At the DFT (PBE) level, a neutral vacancy on the silicon sublattice in SiO2 (Ima2, #46) (48-atom host supercell) shows a total spin moment m_s of the cell of 4 μB and a highest spin magnetic moment among all atomic sites of 0.878 μB.

According to PBE0, NbTaTe8 (P422, #89) (remark: doubtful: it includes the strain energy of another functional's geometry) has a TaTe4–NbTe4 mixing energy (P4/mcc endmembers as reference) of -1.230 meV per atom.